Calculated properties

## Ti(OMe)4 adsorbed on amorphous Al2O3 with 7.2 OH per nm², coverage 0.90 per nm², intact
r2SCAN+rVV10 results
remark: one small patch, and a learned potential made the glass; the surface is metastable, as it has a lower form
shortest bond from adsorbate Ti to surface O: 2.36 Å
shortest bond from adsorbate O to surface Al: 1.88 Å
shortest donor-H-to-acceptor distance in O-H···O hydrogen bonds from the surface: 1.65 Å
largest Ti-O bond length change upon adsorption: 0.149 Å
largest C-O bond length change upon adsorption: 0.034 Å